DFT results

Ir5Pd (space group Pm), at 4 GPa
functional: MACE-MPA-0 (machine-learned potential)
cell volume per atom: 14.3 Å3/atom

Fe3CoPt2 (space group P2/m), biaxially strained by -1.2% in the (010) plane
functional: EAM (force field)
cell volume per atom: 12.1 Å3/atom